Calculated properties

* RaAs2O6 [P-31m]: LAK computed band gap 3.9 eV